DFT results

[r2SCAN+rVV10] single Ir atom adsorbed on Ta(100): shortest distance to an Ta atom at the most stable adsorption site = 2.60 Å, z_ad − z_top(clean) at the lowest-energy site = 1.45 Å, q_Bader at the most stable adsorption site = -1.41 e, absolute value of the Hirshfeld-projected spin moment on the adatom, most stable site = 0.00 Bohr magnetons